Compound, System, Method, Remark, Result
a free-standing (001) film of 6 cation layers cut from polar orthorhombic (Pca21) HfO2, "polar axis c, 1×2 cell, with 1 × (O²⁻ added on the positive face and O²⁻ taken off on the negative face) per 52 Å² cell", PBEsol on r²SCAN+rVV10 geometries, not checked against measurements; it may have no barrier to the lower form; only metastable, surface energy (mean of both faces) 1.9 J/m2; energy relative to the bulk monoclinic (P21/c) phase 585.7 meV per cation; vacuum level at the polarization's positive face minus that at its negative face -0.48 eV
a free-standing (001) film of 10 cation layers cut from rutile (P42/mnm) TiO2, "2×2 cell, with 2 × (3 O replaced by 2 N) on each face per 84 Å² cell", r²SCAN+rVV10, not checked against measurements, "surface energy (mean of both faces, relative to the crystal and free NH3 and H2O at 0 K) 3.6 J/m2; energy change from the bare film (per 3 O replaced by 2 N, taking up NH3 and giving off H2O, negative if favorable) 4.948 eV; magnitude of the difference between its faces' vacuum levels 0.42 eV; change in ionisation energy from the bare film (from the bulk band edge, mean of both faces) 0.15 eV"
a free-standing (011) film of 8 cation layers cut from polar orthorhombic (Pca21) Hf0.5Zr0.5O2, "polar axis c, Hf and Zr in alternate planes, at -3% biaxial strain, with 1 × (OH⁻ added on the positive face and H⁺ added on the negative face) per 35 Å² cell", HSE06 on r²SCAN+rVV10 geometries, not checked against measurements; it may have no barrier to the lower form; only metastable, "surface energy (mean of both faces, relative to the equally strained crystal and free H2O at 0 K) 1.0 J/m2; energy relative to the bulk monoclinic (P21/c) phase without strain and free H2O at 0 K 423.6 meV per cation"
free-standing (11-20) film of 8 cation layers cut from hexagonal (P-3m1) La2O3, "planes indexed using lattice constants 3.9, 3.9, 6.1 Å, after adsorption of 2 HF on each face of the 41 Å² cell", PBEsol on r²SCAN+rVV10 geometries, not checked against measurements, "surface energy (mean of both faces, relative to the crystal and free HF at 0 K) -0.7 J/m2; energy relative to the bulk hexagonal (P-3m1) phase and free HF at 0 K -220.4 meV per cation; energy change from the bare film (per HF taken up, negative if favorable) -2.265 eV"